{"formula": "GaN", "case": "(V_Ga–Be_Ga) defect complex, charge -2, spin 1, about C1 symmetry, nucleus: Ga with 4 N at 1.92 to 1.97 Å, 1.92 Å from the atom with the most spin", "xc": "HSE06", "remark": "the isotropic part lacks core polarization", "isotropic ⁶⁹Ga hyperfine coupling a [MHz]": -59.9, "axial ⁶⁹Ga hyperfine coupling b (A∥ = a + 2b) [MHz]": 0.96}